First-principles data

Compound, Case, Method, Remark, "Core-level Ga 2p3/2 binding energy (from the vacuum level of the adsorbate-free surface, calibrated to one measured line) [eV]"
bare β-Ga₂O₃ (010) surface, "surface Ga atom (bonded to 3 O, and to N of the adsorbate; level with the adsorbate-free surface's top heavy atom; Ga-O 1.78 to 1.88 Å, Ga-adsorbate N 2.05 Å) beside reacted SiMe2(NMe2)2 (split into C4H12NSi (on Ga and O) and C2H6N (on Ga)), coverage 0.73 × 10¹⁴ cm⁻²", HSE06 ΔSCF on r²SCAN+rVV10 geometries, "its lab check passed, but had no case like this; the surface is metastable, as it has a lower form; its calibration, in a metal, may not carry over; other products may be lower", 1123.00